Simulation summary

* Sr3Al3Ge2NbO14 [No. 150]: MACE-MPA-0 (machine-learned potential) incompressibility 92 GPa
* Ba2PtCuSb2 [P-6m2]: MACE-MPA-0 (machine-learned potential) C44 25.36 GPa, Voigt-Reuss-Hill Poisson ratio ν_VRH 0.275, polycrystalline longitudinal elastic wave velocity vl 3.411 km s⁻¹, polycrystalline transverse sound velocity 1.899 km s⁻¹, Debye temperature from elastic constants 203.0 K